Crystal, Space group, Functional, Result, measured
Ag2TaNbO6, R-3, DFT-PBEsol, c13 156.9 GPa; c33 267.0 GPa; c44 73.22 GPa; ν_VRH 0.343; v_L (polycrystal) 5.936 km s⁻¹; polycrystalline transverse sound velocity 2.903 km s⁻¹, -
GaIn2BiO6, R3, DFT (r2SCAN), c13 120.0 GPa; c33 207.1 GPa; c44 57.38 GPa; ν_VRH 0.345; v_L (polycrystal) 5.619 km s⁻¹; polycrystalline transverse sound velocity 2.734 km s⁻¹, -
B2NP, R3m, DFT-PBE, c13 68.03 GPa; c33 597.1 GPa; c44 183.1 GPa; ν_VRH 0.160; Vickers hardness predicted by an empirical model 28.21 GPa; v_L (polycrystal) 12.17 km s⁻¹, -
Al3P2As, P3m1, DFT (r2SCAN), c13 42.68 GPa; c33 170.8 GPa; c44 43.49 GPa, -
Al2Ir, P4/mmm, revPBE, c13 80.07 GPa; c33 382.4 GPa; c44 59.21 GPa, -
Zn2MgSe3, P3m1, DFT (LDA), c13 36.56 GPa; c33 112.3 GPa; c44 18.89 GPa, -
HfAl2BaO6, P4/mmm, DFT-PBE, c13 104.0 GPa; c33 316.7 GPa; c44 134.1 GPa; ν_VRH 0.239; v_L (polycrystal) 6.894 km s⁻¹; polycrystalline transverse sound velocity 4.037 km s⁻¹, -
Al3As2Sb, P3m1, DFT-PBE, c13 30.07 GPa; c33 121.7 GPa; c44 30.84 GPa; ν_VRH 0.254; Vickers hardness predicted by an empirical model 5.283 GPa; v_L (polycrystal) 5.286 km s⁻¹, -
anti-K2NiF4-type Sr4Sb2O, -, RPBE, c13 21.72 GPa; c33 71.90 GPa; c44 24.04 GPa; ν_VRH 0.225; v_L (polycrystal) 4.113 km s⁻¹; polycrystalline transverse sound velocity 2.451 km s⁻¹, -
TiMoN2, P4/mmm, DFT-PBEsol, c13 161.2 GPa; c33 644.9 GPa; c44 105.6 GPa; ν_VRH 0.320; v_L (polycrystal) 8.307 km s⁻¹; polycrystalline transverse sound velocity 4.276 km s⁻¹, -
B4N3P, P-6m2, PBE+D3(BJ), c13 -3.11 GPa; c33 30.08 GPa; c44 3.91 GPa, -
HgPbTe2, R-3m, optB88-vdW, c13 32.40 GPa; c33 55.57 GPa; c44 13.18 GPa; ν_VRH 0.366; v_L (polycrystal) 2.602 km s⁻¹; polycrystalline transverse sound velocity 1.197 km s⁻¹, -
δ-WN, P-6m2, DFT-PBE, c13 256.8 GPa; c33 704.5 GPa; c44 112.5 GPa; ν_VRH 0.307; v_L (polycrystal) 6.124 km s⁻¹; polycrystalline transverse sound velocity 3.234 km s⁻¹, -
Na, I4/mmm, DFT-PBEsol, c13 7.39 GPa; c33 8.96 GPa; c44 6.32 GPa; ν_VRH 0.341, Na (Im-3m): Poisson's ratio = 0.34
AlGaScN3, P3m1, DFT (LDA), c13 104.2 GPa; c33 530.2 GPa; c44 127.8 GPa; ν_VRH 0.243; v_L (polycrystal) 9.142 km s⁻¹; polycrystalline transverse sound velocity 5.324 km s⁻¹, -
ordered Ga0.25Al0.75As0.75Sb0.25, R3m, DFT (r2SCAN), c13 33.47 GPa; c33 142.9 GPa; c44 35.81 GPa; ν_VRH 0.249; Vickers hardness predicted by an empirical model 6.215 GPa; v_L (polycrystal) 5.404 km s⁻¹, -